Calculated properties

According to PBE+D3(BJ), Sb$_2$SeTe$_2$ [#160] ((0001) plane strained biaxially by +0.8%) has a lattice parameter along the a axis of 4.227 angstrom, a c-axis lattice parameter of 28.83 angstrom, a density ρ of 6.451 g/cm3, a ⟨d$_{NN}$⟩ of 2.961 angstrom, a minimum distance from Te to its nearest neighbors of 2.991 angstrom and a d$_{max}$ from Te to its first coordination shell of 3.180 angstrom.

According to r2SCAN, cobalt platinum nickel silicide (CoPt$_2$NiSi$_4$) [#6] has a lattice parameter along the a axis of 5.277 angstrom, a b lattice parameter of 3.457 angstrom, a c-axis lattice parameter of 5.863 angstrom, a density ρ of 9.626 g/cm3, a ⟨d$_{NN}$⟩ of 2.319 angstrom and a β (conventional cell) of 90.50 degrees.

At the PBE level, TiSiC2 [P3m1] (-3% uniaxial strain along [0001]) shows a lattice parameter along the a axis of 3.226 angstrom, a c-axis lattice parameter of 10.33 angstrom, a density ρ of 3.565 g/cm3, a ⟨d$_{NN}$⟩ of 1.931 angstrom, a minimum distance from Si to its nearest neighbors of 1.875 angstrom and a d$_{max}$ from Si to its first coordination shell of 1.950 angstrom.

At the PBE level, hafnium tantalum niobium carbide (HfTaNbC$_3$) [#156] shows a lattice parameter along the a axis of 3.206 angstrom, a c-axis lattice parameter of 7.848 angstrom, a density ρ of 11.61 g/cm3, a ⟨d$_{NN}$⟩ of 2.254 angstrom, a minimum distance from C to its nearest neighbors of 2.232 angstrom and a d$_{max}$ from C to its first coordination shell of 2.311 angstrom.

According to PBE, Ag$_3$PO$_4$ [#15] ((010) plane strained biaxially by -2%) has a lattice parameter along the a axis of 10.06 angstrom, a b lattice parameter of 5.132 angstrom, a c-axis lattice parameter of 9.874 angstrom, a density ρ of 6.094 g/cm3, a ⟨d$_{NN}$⟩ of 1.819 angstrom and a minimum distance from P to its nearest neighbors of 1.564 angstrom. Measurements on unstrained Ag3PO4 (P-43n) find a density of 6.37 g/cm³.

According to rev-vdW-DF2, iron niobium selenide (FeNbSe$_4$) [#187] ((0001) plane strained biaxially by -2.4%) has a lattice parameter along the a axis of 3.310 angstrom, a c-axis lattice parameter of 12.40 angstrom, a density ρ of 6.556 g/cm3, a ⟨d$_{NN}$⟩ of 2.495 angstrom, a minimum distance from Fe to its nearest neighbors of 2.409 angstrom and a d$_{max}$ from Fe to its first coordination shell of 2.409 angstrom.

According to r2SCAN, CsCl-type CsI [#221] (pressure: 1.5 GPa) has a lattice parameter along the a axis of 4.469 angstrom, a density ρ of 4.834 g/cm3, a ⟨d$_{NN}$⟩ of 3.870 angstrom, a minimum distance from Cs to its nearest neighbors of 3.870 angstrom, a d$_{max}$ from Cs to its first coordination shell of 3.870 angstrom and a volume change of -9.126 %. Measurements on CsI (CsCl type, Pm-3m) at ambient pressure find a = 4.57 Å (298 K) and a density of 4.51 g/cm³.

According to PBEsol, indium aluminum nitride (InAlN$_2$) [#156] (under uniaxial strain of +0.5% in the [0001] direction) has a lattice parameter along the a axis of 3.303 angstrom, a c-axis lattice parameter of 5.476 angstrom, a density ρ of 5.450 g/cm3, a ⟨d$_{NN}$⟩ of 1.956 angstrom, a minimum distance from In to its nearest neighbors of 2.097 angstrom and a d$_{max}$ from In to its first coordination shell of 2.182 angstrom.

At the PBE level, PrErFeSi2 [C2/m] shows a lattice parameter along the a axis of 11.06 angstrom, a b lattice parameter of 4.160 angstrom, a c-axis lattice parameter of 10.13 angstrom and a β (conventional cell) of 120.9 degrees.

At the PBE level, yttrium iron silicide (Y$_3$Fe$_6$Si$_2$) [#229] shows a lattice parameter along the a axis of 8.829 angstrom.

According to PBEsol, magnesium zinc oxide (MgZn$_3$O$_4$) [#156] (under uniaxial strain of -1% in the [0001] direction) has a lattice parameter along the a axis of 3.262 angstrom, a c-axis lattice parameter of 10.26 angstrom, a density ρ of 4.996 g/cm3, a ⟨d$_{NN}$⟩ of 1.972 angstrom, a minimum distance from Mg to its nearest neighbors of 1.962 angstrom and a d$_{max}$ from Mg to its first coordination shell of 1.982 angstrom.

According to r2SCAN, Ge3SiO8 [P2/m] (at 10 GPa) has a lattice parameter along the a axis of 4.291 angstrom, a b lattice parameter of 2.807 angstrom, a c-axis lattice parameter of 8.607 angstrom, a density ρ of 5.989 g/cm3, a ⟨d$_{NN}$⟩ of 1.818 angstrom and an average Ge-site bond length (6 nearest neighbors) of 1.862 angstrom.

According to r2SCAN, Ti$_2$Si$_3$C$_5$ [#156] (pressure: 2 GPa) has a lattice parameter along the a axis of 3.161 angstrom, a c-axis lattice parameter of 13.09 angstrom, a density ρ of 3.521 g/cm3, a ⟨d$_{NN}$⟩ of 1.910 angstrom, a minimum distance from Ti to its nearest neighbors of 1.973 angstrom and a d$_{max}$ from Ti to its first coordination shell of 2.084 angstrom.

At the PBEsol level, NbCrGe [P-62m] (+4.5% uniaxial strain along [0001]) shows a lattice parameter along the a axis of 6.591 angstrom, a c-axis lattice parameter of 3.473 angstrom, a density ρ of 8.294 g/cm3, a ⟨d$_{NN}$⟩ of 2.507 angstrom, a minimum distance from Cr to its nearest neighbors of 2.404 angstrom and a d$_{max}$ from Cr to its first coordination shell of 2.931 angstrom.

According to PBE, La2HfCo16 [R3m] has a lattice parameter along the a axis of 8.500 angstrom and a c-axis lattice parameter of 12.31 angstrom.

According to PBE+D3(BJ), MoNbSe$_3$S [#156] ((0001) plane strained biaxially by -1.5%) has a lattice parameter along the a axis of 3.273 angstrom, a c-axis lattice parameter of 12.49 angstrom, a density ρ of 6.562 g/cm3, a ⟨d$_{NN}$⟩ of 2.508 angstrom, a minimum distance from S to its nearest neighbors of 2.445 angstrom and a d$_{max}$ from S to its first coordination shell of 2.445 angstrom.